{"compound": "near-interface V_O–Cl complex for HfO₂/SiO₂ on Si(001)", "system": "0.1 Å into the amorphous SiO2 from interface 1, the upper (001) face of Si against SiO2", "method": "HSE06", "remark": "one site in one model; the passivant doesn't stay bonded at the defect; its depth differs with its charge; not checked against measurements", "binding energy of Cl relative to a free Cl atom (positive if bound), charge state -1 before and after binding [eV]": 6.43, "chlorine binding energy referenced to the free atom for a Fermi level at the silicon valence band edge (positive when bound) [eV]": 3.30, "E_bind (isolated Cl atom reference, E_F = E_V + E_g/2 of Si, > 0 if bound) [eV]": 3.87, "Cl binding energy with respect to the isolated atom, Fermi energy at the conduction-band edge of Si (positive if binding is favourable) [eV]": 4.43}
{"compound": "β-ZrF₄(100) + 1 ZrF₄ unit", "system": "ligand transfer F* + Si(CH3)4 → CH3* + SiF(CH3)3, which hands CH3 to the added Zr atom (originally bonded to 6 F), 1.54 nm² cell", "method": "ωB97M-V//r2SCAN+rVV10", "remark": "not checked against measurements", "E_ads before reaction (negative = bound) [eV]": -0.48, "overall reaction energy, separated reactants to separated products [eV]": 0.78, "energy change from the separated reactants to the products as adsorbed, desorption not included [eV]": -0.14, "energy to desorb the gaseous product [eV]": 0.92}
{"compound": "interstitial O near the interface of Al2O3 on Si(001)", "system": "0.6 Å into the Si from interface 2, the lower (001) face of Si against Al2O3, bonded to 2 Si at charge 0, bonded to 2 Al at charge -2", "method": "HISS", "remark": "one site in one model; shallow levels aren't counted", "stable defect charge state q from VBM to CBM of Si [e]": 0.00}
{"compound": "Ta₂N", "space_group": "#162", "system": "Sb diffusing by the vacancy mechanism, on Ta's site, paired with a vacancy of Ta, rich limits set by the pure elements or spontaneous vacancies, ignoring other compounds", "method": "r2SCAN", "remark": "this method missed its lab check; diffusion in real samples may be far faster", "activation energy for diffusion including vacancy formation in the tantalum-rich limit [eV]": 5.41, "activation energy for diffusion including vacancy formation in the nitrogen-rich limit [eV]": 3.86}
{"compound": "the reaction CHC(CH)N* → CHCCH* + N* on Co/Si-terminated CoSi2(110)", "method": "harmonic transition-state theory on r2SCAN+rVV10//rev-vdW-DF2", "remark": "the same calculation in rev-vdW-DF2 missed its lab check on barriers; the surface itself rearranges", "log10 k_f(200 °C) in s⁻¹": -7.2, "log10 k_f(300 °C) in s⁻¹": -3.6, "log10 k_f(400 °C) in s⁻¹": -1.1, "log10 of the site-normalized backward rate constant in s⁻¹ at unit coverages, 300 °C": 8.0}
{"compound": "C dangling bond (backed by three Si, a C adatom over a second-layer C) with added OH near the interface of SiO2 on the polar faces of 4H-SiC", "system": "0.4 Å into the amorphous SiO2 from interface 1, the Si face, (0001), of 4H-SiC against SiO2", "method": "r2SCAN", "remark": "one site in one model; a metastable level in HSE06; a lower structure may be missing; the defect moves or rebonds away from this site; its depth differs with its charge; the same calculation in HSE06 missed its lab check", "ε(+2/+1) − E_VBM, 4H-SiC [eV]": 0.49, "ε(+1/0) − E_VBM, 4H-SiC [eV]": 0.35}
{"compound": "reaction HMe-amd* → Me-amd* + H* on Co(0001)", "system": "HMe-amd: N,N'-dimethylacetamidine, Me-amd: N,N'-dimethylacetamidinate", "method": "harmonic transition-state theory on RPBE//rev-vdW-DF2", "log10 of the site-normalized backward rate constant in s⁻¹ at unit coverages, 300 °C": 6.3, "log₁₀ of the surface reaction probability per collision from the gas phase at 300 °C": -9.1}
{"compound": "amorphous indium gallium oxide with an atomic In:Ga ratio of 1:2", "system": "Ga atom (bonded to 4 O at 1.83 to 1.91 Å) (the lower in coupling of 2 such), defect-free, quenched sample 3", "method": "LAK on r2SCAN geometries", "remark": "such values missed their lab check; a learned potential made the glass", "quadrupole interaction constant C_Q of the ⁷¹Ga nucleus [MHz]": 18.0}
{"compound": "Au at the Σ7 (321)[-111] STGB of bcc Mo", "system": "one solute atom per 0.93 nm²", "method": "PBEsol", "remark": "the same calculation in r2SCAN missed its lab check", "solute segregation energy to the lowest-energy site from a substitutional site in bulk Mo (negative if bound) [eV]": -0.98}
{"compound": "β-Ga₂O₃", "system": "defect pair of a substitutional F impurity at the O site and a substitutional Ca impurity at the Ga site, charge +1, spin 1/2, on the O site with 3 Ga at a mean 1.91 Å and the Ga site with 6 O at a mean 2.00 Å, about C1 symmetry, nucleus: Ca with 5 O at 2.13 to 2.31 Å and 1 F at 2.24 Å, part of the defect, 2.31 Å from the atom with the most spin", "method": "HSE06", "⁴³Ca quadrupolar coupling constant C_Q [MHz]": 4.47, "EFG asymmetry parameter η": 0.62, "Voronoi spin population of the atom [electrons]": -0.001, "s-orbital spin population in the atom's PAW sphere [electrons]": -0.001, "d-orbital spin population in the atom's PAW sphere [electrons]": -0.001}
{"compound": "gaseous Mo(N(CH3)2)3(HCOO)", "method": "ωB97X-D3(BJ)", "magnitude of the dipole moment [D]": 1.60}
{"compound": "α-cristobalite SiO₂(101) slab with single (Q3) silanols at a coverage of 4.9 nm⁻²", "system": "C atom (in C10H16, which has no bond to the surface; bonded to 3 C; one of 4 alike) of reacted Sr(C5Me5)2 (split into C10H15Sr (on O) and C10H16 (with H from the slab, with no bond to the surface)), coverage 0.61 per nm²", "method": "r2SCAN+rVV10", "remark": "other products may be lower", "shortest C–C bond [Å]": 1.35, "largest bond length d(C–C) [Å]": 1.49, "height above the topmost non-hydrogen atom of the adsorbate-free surface [Å]": 3.9}
{"compound": "an extra Ge atom in organosilicate glass (SiCOH) with one methyl group to three Si", "system": "charge 0, mean over cells", "method": "PBEsol on r2SCAN geometries", "remark": "not checked against measurements; the glass is a bond-switching model", "migration barrier over 10 Å from the lowest-energy site [eV]": 2.49}
{"compound": "ligand-exchange pathway from Si(CH₂CH₃)(CH₃)₃ + Zn(C₂H₅)₂ to Si(CH₂CH₃)₂(CH₃)₂ + Zn(C₂H₅)(CH₃) in the gas phase", "method": "transition-state theory with Eckart tunneling on r2SCAN-D4//ωB97X-D3(BJ)", "remark": "not checked against measurements", "log₁₀ of the second-order rate constant (cm³ molecule⁻¹ s⁻¹) in the infinite-pressure limit at 100 °C": -44.4, "log₁₀ of the second-order rate constant (cm³ molecule⁻¹ s⁻¹) in the infinite-pressure limit at 200 °C": -38.6, "log₁₀ of the second-order rate constant (cm³ molecule⁻¹ s⁻¹) in the infinite-pressure limit at 300 °C": -34.7, "log₁₀ of the second-order rate constant (cm³ molecule⁻¹ s⁻¹) in the infinite-pressure limit at 400 °C": -32.0}
{"compound": "interstitially incorporated Ti in amorphous LaAlO₃", "system": "charge +1, mean over cells' lowest sites", "method": "r2SCAN", "remark": "this method missed its lab check; a learned potential made the glass; charge or spin leaves the guest in some cells", "separation of the titanium atom from its closest neighbor [Å]": 1.97}
{"compound": "one He atom on free-standing monolayer 1H-WS2 with a vacancy of one W and three of its S neighbours (cut from the upper face)", "method": "transition-state theory on r2SCAN+rVV10", "remark": "not checked against measurements; the defect has reconstructed, with an atom moved to another site; rough, by a factor of ten or more; no tunnelling", "log10 of the through-sheet barrier-crossing rate (s⁻¹ per pore, from the gas phase at 1 bar, 25 °C)": -27.0, "per-pore permeation prefactor as log₁₀(A/s⁻¹), from the free gas at 25 °C and 1 bar": 6.1, "log10 of the through-sheet barrier-crossing rate (s⁻¹ per pore, from the gas phase at 1 bar, 400 °C)": -8.2, "per-pore permeation prefactor as log₁₀(A/s⁻¹), from the free gas at 400 °C and 1 bar": 6.5}
{"compound": "amorphous indium zinc oxide with an atomic In:Zn ratio of 5:1", "system": "In atom (bonded to 7 O; 3.78 Å from the defect) at an O vacancy (charge 0; the missing O was bonded to 3 In and 1 Zn; nearest metals In at 2.1 Å, Zn at 2.1 Å, In at 2.1 Å, In at 2.4 Å and In at 3.8 Å)", "method": "r2SCAN", "remark": "such values missed their lab check, which had only other elements; a learned potential made the glass; it may ionize in a larger cell", "QCC C_Q for In-115 [MHz]": -255, "EFG asymmetry parameter η": 0.35}
{"compound": "Σ43 (335)[1-10] symmetric tilt grain boundary in fcc Cu", "system": "pulled along its normal at 0 K with the lateral lattice held, 44-site bicrystal 2.5 Å across at its narrowest with boundaries 12 Å apart, 450 eV cutoff, strain counted from the clean bicrystal's length, tension positive", "method": "r2SCAN", "remark": "the cell's two boundaries interact; not fully relaxed", "σ_n at ε = 17.25% [GPa]": 12.2, "σ_n at ε = 18% [GPa]": 10.6}
{"compound": "rock-salt MgO", "system": "defect pair of a substitutional Ga impurity at the Mg site and a substitutional Ga impurity at the Mg site, in its lowest form at each charge", "method": "HSE06", "remark": "not checked against measurements", "hydrostatic strain-induced shift in formation energy for charge state q = 0 at ΔV/V = -1.5% [meV]": 198, "hydrostatic strain-induced shift in formation energy for charge state q = 0 at ΔV/V = +1.5% [meV]": -192, "strain-induced change in formation energy of the defect in charge state 0, most favourable orientation, (001) biaxial strain of -2% [meV]": 364, "strain-induced change in formation energy of the defect in charge state 0, most favourable orientation, (001) biaxial strain of +2% [meV]": -346, "formation energy at -1% strain under [110] uniaxial stress relative to the unstrained crystal, charge state 0, energetically most favourable orientation [meV]": 62, "formation energy at +1% strain under [110] uniaxial stress relative to the unstrained crystal, charge state 0, energetically most favourable orientation [meV]": -104}
{"compound": "gas-phase dissociative ionization e⁻ + Pt(CO)3(SMe2) → Pt(CO)2(SMe2)⁺ + CO + 2 e⁻", "method": "r2SCAN-D4//ωB97X-D3(BJ)", "remark": "not checked against measurements", "thermodynamic threshold (T = 0 K) [eV]": 8.32}
{"compound": "4H-SiC", "system": "defect pair of a substitutional O impurity at the C site and a substitutional Al impurity at the Si site, 4H polytype, charge 0, spin 1/2, on the hexagonal site of C and the quasi-cubic site of Si, about C1 symmetry, nucleus: Si with 4 C at 1.87 to 1.89 Å, 2.9 Å from the atom with the most spin, the 2nd highest in isotropic coupling's size of 3 such", "method": "r2SCAN on HSE06 geometries", "remark": "the isotropic part lacks core polarization", "isotropic hyperfine interaction with the ²⁹Si nucleus [MHz]": -31.0, "axial spin-dipolar term b of the ²⁹Si A-tensor (A∥ = a_iso + 2b) [MHz]": -2.02}
{"compound": "Si diffusion along the (11-22)[1-100] symmetric tilt grain boundary in hcp Ru", "method": "RPBE", "remark": "the same calculation in r2SCAN missed its lab check", "ΔE for moving the solute from its most stable bulk Ru site to the segregation site (negative = downhill) [eV]": -0.32}
{"compound": "the gas-phase protolysis Sn(OH)Cl3 + H2O → Sn(OH)2Cl2 + HCl", "method": "transition-state theory with Eckart tunneling on ωB97M-V//ωB97X-D3(BJ)", "remark": "this method missed its lab check on rates", "log10(k_∞/k_coll) at 100 °C": -12.0, "log10(k_∞/k_coll) at 200 °C": -10.5, "log10(k_∞/k_coll) at 300 °C": -9.5, "log10(k_∞/k_coll) at 400 °C": -8.8}
{"compound": "β-Si₃N₄(10-10) functionalized with NH₂ at 4.5/nm² and NH at 4.5/nm²", "system": "band of the bend of NH bonded to Hf and Si (one mode per cell) at the reacting site after the step N-H* + HfCl4 → N-HfCl3* + HCl, 1.3 nm² cell", "method": "PBEsol", "remark": "not checked against measurements; the product may have lower forms; rough, from few k-points", "infrared intensity per cell, sum of the two in-plane polarizations [km/mol]": 430}